| formula | symmetry | functional | remark | K/μ | compressional wave velocity [km s⁻¹] | transverse sound velocity [km s⁻¹] | average sound velocity [km s⁻¹] | Debye temperature TD [K] | amorphous limit of the lattice thermal conductivity [W m-1 K-1] |
|---|---|---|---|---|---|---|---|---|---|
| Ba₂MnZrO₆ | Fm3̄m, #225 | r2SCAN+U | - | 1.53 | 6.99 | 4.13 | 4.58 | 577 | 1.5 |
| Y₂Cu₅Al₅ | Pmmm, #47 | DFT-r2SCAN | metallic, and in good metals electrons carry most of the heat | 1.45 | 6.27 | 3.76 | 4.16 | 491 | 1.2 |
| MgAuBi | F4̄3m, #216 | r2SCAN+rVV10 | metallic, and in good metals electrons carry most of the heat | 3.22 | 3.24 | 1.52 | 1.71 | 176 | 0.42 |
| Ta₃Fe₃N | Fd3̄m, #227 | DFT-r2SCAN | metallic, and in good metals electrons carry most of the heat | 1.89 | 5.64 | 3.14 | 3.50 | 441 | 1.2 |
| NbRuSi | Ima2, #46 | DFT-r2SCAN | metallic, and in good metals electrons carry most of the heat | 2.52 | 6.65 | 3.39 | 3.80 | 462 | 1.2 |
| C₁₆H₇CuN₉ | P1̄, #2 | r2SCAN+rVV10 | - | 2.33 | 3.65 | 1.91 | 2.13 | 283 | 0.82 |
| CrZr₆I₁₂ | R3̄, #148 | r2SCAN+rVV10 | - | 1.33 | 2.82 | 1.72 | 1.90 | 175 | 0.33 |
| Sc₂Rh₄Pd₂B | I4/mmm, #139 | DFT-r2SCAN | metallic, and in good metals electrons carry most of the heat | 2.43 | 5.66 | 2.92 | 3.27 | 400 | 1.1 |
| TaFe4Sn | F-43m | DFT-r2SCAN | metallic, and in good metals electrons carry most of the heat | 1.98 | 5.27 | 2.90 | 3.23 | 399 | 1.1 |
| ZnTiO3 | Cmc21 | DFT-r2SCAN | - | 2.51 | 7.11 | 3.63 | 4.06 | 552 | 1.7 |
| Sc₂Ti₂C₃ | C2/m, #12 | DFT-r2SCAN | metallic, and in good metals electrons carry most of the heat | 1.35 | 8.62 | 5.26 | 5.81 | 736 | 1.9 |
| Sc₂NiPtGa₄ | Amm2, #38 | DFT-r2SCAN | metallic, and in good metals electrons carry most of the heat | 1.98 | 5.10 | 2.80 | 3.12 | 368 | 0.93 |
| shandite Rh3Sn2S2 | R-3m | DFT-r2SCAN | metallic, and in good metals electrons carry most of the heat | 2.14 | 4.85 | 2.60 | 2.91 | 331 | 0.82 |
| BiNi₄O₈ | R3̄, #148 | r2SCAN+U | - | 1.75 | 5.83 | 3.32 | 3.69 | 489 | 1.4 |
| Zr2Se3 | C2/m | DFT-r2SCAN | metallic, and in good metals electrons carry most of the heat | 1.68 | 4.61 | 2.65 | 2.95 | 307 | 0.68 |
| AgPt₂Se₄ | P2/m, #10 | DFT-r2SCAN | - | 3.01 | 3.56 | 1.71 | 1.92 | 203 | 0.49 |